Calculated properties

CaMnFeGe2 in P4/nmm was studied in r²SCAN, where its largest atomic moment equals 3.65 μB, its magnetisation equals 0.00 T, its size of the spin polarisation at Fermi level equals 0.00 % and its lead of parallel spins over the best other order equals -109 meV per magnetic atom.